[r²SCAN+rVV10] Ru(0001), with a quarter layer of O in hcp hollows (2×2), surface O atom (bonded to 3 Ru, and to Pt of the adsorbate; 0.1 Å above the adsorbate-free surface's top heavy atom) beside intact adsorbed Pt(MeCp)Me3, coverage 0.99 per nm² (remark: partly dissociated, with a bond stretched by over 18%): shortest O-Ru bond distance = 2.03 Å, length of the longest oxygen–ruthenium bond = 2.09 Å, r(O_surf–Pt_ads) = 2.27 Å